Simulation summary

| Formula | Symmetry | System | measured | Method | Remark | Result |
|---|---|---|---|---|---|---|
| V2CrS4Se2 | P3m1 | - | - | rev-vdW-DF2 | - | a-axis length 3.169 angstrom; c-axis length 18.70 angstrom; ρ 4.492 g/cm^3; average nearest-neighbor distance 2.374 angstrom; shortest Se–neighbor distance in the first coordination shell 2.416 angstrom; longest Se bond length in the first coordination shell 2.418 angstrom |
| RaN2 | No. 15 | -0.75% equibiaxial strain in (010) | - | r²SCAN | - | a-axis length 7.297 angstrom; cell parameter along the b axis 4.556 angstrom; c-axis length 7.482 angstrom; ρ 7.023 g/cm^3; average nearest-neighbor distance 1.733 angstrom; shortest Ra–neighbor distance in the first coordination shell 2.739 angstrom |
| pentatungsten trisilicide | No. 140 | +0.8% equibiaxial strain in (110) | unstrained W5Si3 (I4/mcm): density = 14.5 g/cm³; unstrained W5Si3 (body-centered tetragonal, I4/mcm): a = 9.64, c = 4.93 Å (X-ray diffraction) | r²SCAN | - | a-axis length 9.635 angstrom; c-axis length 4.974 angstrom; ρ 14.43 g/cm^3; average nearest-neighbor distance 2.520 angstrom; shortest W–neighbor distance in the first coordination shell 2.486 angstrom; longest W bond length in the first coordination shell 3.236 angstrom |
| HgAg3 | No. 221 | - | HgAg3 (luanheite): density = 12.57 g/cm³ (from X-ray cell) | GGA-PBEsol | - | a-axis length 4.132 angstrom; ρ 12.34 g/cm^3; average nearest-neighbor distance 2.922 angstrom |
| CH3Cl | P21/c | - | - | rVV10 | doubtful | a-axis length 4.120 angstrom |
| InAu2Ti3 | No. 123 | at 16 gigapascals | - | GGA-PBEsol | - | a-axis length 2.823 angstrom; c-axis length 11.68 angstrom; ρ 11.64 g/cm^3; average nearest-neighbor distance 2.758 angstrom; shortest In–neighbor distance in the first coordination shell 2.823 angstrom; longest In bond length in the first coordination shell 2.863 angstrom |
| Zn4Sn4Te3Se5 | No. 35 | - | - | r2SCAN+rVV10 | - | a-axis length 8.597 angstrom; cell parameter along the b axis 8.702 angstrom; c-axis length 12.12 angstrom; ρ 5.545 g/cm^3; average nearest-neighbor distance 2.683 angstrom |
| Ni8As2P | No. 12 | +1.6% equibiaxial strain in (001) | - | r²SCAN | - | a-axis length 12.98 angstrom; cell parameter along the b axis 3.814 angstrom; c-axis length 5.595 angstrom; ρ 8.536 g/cm^3; average nearest-neighbor distance 2.267 angstrom; shortest P–neighbor distance in the first coordination shell 2.213 angstrom |
| Sr4GaSi3 | Pmm2 | - | - | r²SCAN | - | a-axis length 4.146 angstrom; cell parameter along the b axis 4.790 angstrom; c-axis length 11.51 angstrom; ρ 3.664 g/cm^3; average nearest-neighbor distance 2.908 angstrom; shortest Ga–neighbor distance in the first coordination shell 2.550 angstrom |
| Sn3Pb3S2Te4 | Pm | -0.5% uniaxial strain along [100] | - | HSE | - | a-axis length 7.629 angstrom; cell parameter along the b axis 4.418 angstrom; c-axis length 11.09 angstrom; ρ 6.897 g/cm^3; average nearest-neighbor distance 2.906 angstrom; shortest Sn–neighbor distance in the first coordination shell 2.677 angstrom |
| InAg2F5 | No. 63 | +0.5% equibiaxial strain in (010) | - | r²SCAN | - | a-axis length 4.253 angstrom; cell parameter along the b axis 12.53 angstrom; c-axis length 10.43 angstrom; ρ 5.087 g/cm^3; average nearest-neighbor distance 2.133 angstrom; shortest F–neighbor distance in the first coordination shell 2.042 angstrom |
| Hf2Pt2S3Se5 | P3m1 | at 4 GPa | - | r2SCAN+D3(BJ) | - | a-axis length 3.629 angstrom; c-axis length 21.55 angstrom; ρ 8.363 g/cm^3; average nearest-neighbor distance 2.506 angstrom; shortest Pt–neighbor distance in the first coordination shell 2.407 angstrom; longest Pt bond length in the first coordination shell 2.482 angstrom |